Computed values

| Formula | Symmetry | System | Functional | Remark | Result | experiment |
|---|---|---|---|---|---|---|
| Lu2Cu2SrPbS6 | Amm2, #38 | +0.75% uniaxial strain along [100] | r2SCAN meta-GGA | - | theoretical direct band gap 1.899 eV | - |
| TlInCuCl2Br2 | I4mm, #107 | - | SG4 | doubtful: it includes the strain energy of another functional's geometry | configurational energy (Cmcm ordering taken as zero) -0.634 meV atom⁻¹ | - |
| C2H8IN | C2/m, #12 | at 3 GPa | r2SCAN+D3(BJ) | - | theoretical direct band gap 5.294 eV | - |
| In4AlP4Sb | Imm2, #44 | +3% biaxial strain in the (001) plane | HSE06 hybrid DFT | - | theoretical energy band gap 0.98 eV | - |
| RuMo3 | P2_1/m, #11 | at 3 GPa | DFT (PBEsol) | - | theoretical energy band gap 0.00 eV | RuMo3 (phase not stated) at ambient pressure: band gap = 0 eV (a metal, no gap) |
| NaSrRhF6 | P312, #149 | +2.4% biaxial strain in the (0001) plane | PBEsol+DMFT | - | maximum PM-phase persistent d-shell moment 0.024 Bohr magnetons; largest equal-time local magnetic moment of any d shell 0.779 Bohr magnetons | - |
| TiHf2VO8 | C222 | +2% biaxial strain in the (100) plane | OFR2 | - | net magnetic moment μ 0.08 μB/atom | - |
| LaFe2CoC | P4/mmm, #123 | - | r2SCAN meta-GGA | - | C13 89.23 GPa; C33 191.8 GPa; C44 3.18 GPa; largest on-site spin moment 2.595 Bohr magnetons; Poisson's ratio (Voigt–Reuss–Hill average) 0.435 | - |